Calculated properties

We ran DFT (PBEsol) on tetragonal Nb-Pt-Cu compound Nb5Pt4Cu (space group P4/mmm, #123) and found that its bulk modulus K is 238 GPa. We ran DFT (r2SCAN) on tetragonal Rb2K2Mg4BiSb3 (space group I4mm, #107) and found that its conduction-band effective mass is 0.15 m_0. We ran DFT (PBEsol) on tetragonal Ba-Mg-La compound BaMg3La2 (space group P4/mmm, #123) (remark: without LO-TO splitting) and found that its highest phonon wavenumber at q = 0 (without LO–TO splitting) is 202 cm-1. We ran hybrid DFT (HSE06) on BaSrIn2P2 (space group Imma) and found that its DOS within ~0.4 eV of EF is 0.193 states/eV per atom and its mixing energy relative to SrInP and BaInP in the P4/nmm structure is 13.43 meV/atom. When MnCoSb (space group Fm-3m) is calculated with MVS, the DOS within ~0.4 eV of EF is 0.452 states/eV per atom, the spin polarization around the Fermi energy is 16.22 % and the maximum local spin moment is 3.786 Bohr magnetons. We ran DFT-LDA on a neutral vacancy on the Te sublattice (V_Te) (next to 1 Hg and 3 Mg) in trigonal magnesium cadmium mercury telluride MgCd2HgTe4 (space group P3m1, #156) (calculated in a cell of 32 atoms) and found that its calculated widest band gap in the vicinity of the Fermi level is 0.660 eV and its calculated energy separation between the highest filled and lowest empty states is 0.660 eV. We ran DFT (PBEsol) on tetragonal Pt-Pd-In compound PtPd2In (space group P4/mmm, #123) and found that its DOS within ~0.4 eV of EF is 0.775 states/eV per atom. We ran HSE12s on a (11-20) thin film of La-Zr-Zn compound La2Zr3Zn2 (thickness ≈ 8 Å, indices referred to the ordered cell) (remark: doubtful: this k-mesh is coarse for a metal) and found that its vacuum work function is 3.4 eV. When a neutral Na interstitial (Na_i) in trigonal cesium sodium vanadium iodide Cs2NaVI6 (space group P-3m1, #164) (30-atom host supercell, chemical potentials taken from the elemental phases) is calculated with DFT (PBEsol), the formation energy E_f is -1.3 eV. When monoclinic yttrium scandium indium nitride Y6ScInN8 (space group P2/m, #10) is calculated with DFT (r2SCAN), the unit cell dimension a is 5.928 angstrom, the unit-cell parameter b is 3.416 angstrom and the lattice constant c is 11.24 angstrom. We ran DFT (PBEsol) on orthorhombic Sn3SiGe (space group Imma, #74) and found that its mean atomic volume is 29 A^3/atom. When trigonal tungsten molybdenum chromium nitride W3Mo3Cr2N8 (space group P3m1, #156) is calculated with DFT (r2SCAN), the unit cell dimension a is 2.817 angstrom and the lattice constant c is 22.31 angstrom. We ran PET-MAD-S 1.6 (machine-learned potential) on a Rb-for-Ba substitution (Rb_Ba) (next to 2 Ag and 10 Ga) in orthorhombic Ba-Ag-Ga compound Ba2AgGa3 (space group Fmmm, #69) (sublattice concentration 1/8) and found that its substitutional energy is 1.6 eV. When hexagonal Co-Pt-Ni compound Co4PtNi (space group P6/mmm, #191) is calculated with DFT (PBEsol), the DOS within ~0.4 eV of EF is 1.082 states/eV per atom, the spin polarization around the Fermi energy is -69.15 % and the maximum local spin moment is 1.802 Bohr magnetons. When a neutral Ba-on-Ca antisite defect (Ba_Ca) (next to 3 Ba, 6 Ca and 3 Sr) in trigonal Ba-Sr-Ca compound BaSr2Ca4 (space group P3m1, #156) (28-atom host supercell, chemical potentials taken from the elemental phases) is calculated with DFT (PBEsol), the formation energy E_f is 0.0 eV. We ran hybrid DFT (HSE06) on a neutral Sc-on-Ga antisite defect (Sc_Ga) (next to 5 Fe, 5 Ga and 2 Sc) in monoclinic Sc-Fe-Ga compound ScFe5Ga7 (space group Cm, #8) (26-atom host supercell, chemical potentials taken from the elemental phases) (remark: doubtful: it includes the strain energy of another functional's geometry) and found that its formation energy E_f is 0.6 eV.